Compound, Symmetry, System, Functional, Computed band gap [eV]
Sc0.75In0.25TaO4, No. 13, random solid solution, HSE06 hybrid DFT, 5.65
Sr1.3Ca0.7CuO3, Immm, random alloy, HSE06 hybrid DFT, 3.17